- Mo4SSeTe6, neutral Te on the Mo site (TeMo) (next to 2 Mo, 1 Se and 5 Te) in a sheet, supercell of 24 atoms: PBE (remark: doubtful) E_vac − EF 4.6 eV
- Si3GeSn2 (010) surface in Cm, 8.2 Å layer with hydrogen surface passivation: PBEsol EA 3.7 eV
- InGaNAs (11-20) surface in P3m1, 3.8 Å slab: LDA valence band maximum below the vacuum level 5.6 eV
- Ga2TeSe in P-3m1, sheet, 3 layers: r²SCAN+D3(BJ) (remark: doubtful) valence band maximum below the vacuum level 5.1 eV